| crystal | space group | method | largest screened d-shell local moment in the paramagnetic phase [Bohr magnetons] | maximum short-time (τ = 0) d-shell moment [Bohr magnetons] | effective mass enhancement |
|---|---|---|---|---|---|
| TiNi₂Pt | P4/mmm | PBEsol+DMFT | 0.072 | 1.587 | 1.202 |